Computed values

orthorhombic titanium disilicide (Fddd, No. 70), Rh_Ti, lattice parameters ordered a < b < c by GGA-PBEsol (remark: not checked against measurements) => formation energy relative to the most stable Rh site in the extreme Ti-rich limit, where a native defect has zero formation energy 0.50 eV, formation energy relative to the most stable Rh site in the extreme Si-rich limit, where a native defect has zero formation energy 0.00 eV, formation energy relative to the most stable Rh site, at the midpoint of the chemical potential range 0.00 eV